According to r2SCAN+rVV10, a free-standing HfO2 slab (parent phase: tetragonal P42/nmc, orientation: (001), cation layers: 2) (indexing cell: 3.6 × 3.6 × 5.2 Å, in-plane lattice: relaxed, reference area: as cut, surfaces: bare, symmetry: fixed) (remark: not checked against measurements; keeps its phase only while its symmetry is held) has an average cation Bader charge in cation layer 1 from the surface (averaged over both surfaces) of 2.58 e.